| formula | symmetry | method | mean atomic volume [Å³/atom] |
|---|---|---|---|
| Au2RbCsSe2 | Amm2 | r²SCAN+rVV10 | 33.2 |